Computed values

Compound & System & Method & Remark & Interfacial Ga–N contact density (Ga in the film, N in the electrode) [per nm²] & Minimum d(Ga–N) across the interface (film Ga, electrode N) [Å] & Average length of interfacial contacts between Ga atoms of the film and N atoms of the electrode [Å] & Interfacial Ga–Ti contact density (Ga in the film, Ti in the electrode) [per nm²] & Minimum d(Ga–Ti) across the interface (film Ga, electrode Ti) [Å] & Average length of interfacial contacts between Ga atoms of the film and Ti atoms of the electrode [Å] \\
\hline
hexagonal wurtzite GaN(0001) slab between the N-terminated (111) surfaces of two TiN electrodes shorted together & 8 cation planes thick, rock-salt TiN strained to fit the film, abrupt single-domain model, at the interface that the polarization points toward & r²SCAN+rVV10 & not checked against measurements; the electrode is strained by up to 6.6%; an electrode reconstructed & 11.4 & 1.94 & 1.94 & 11.4 & 3.35 & 3.35 \\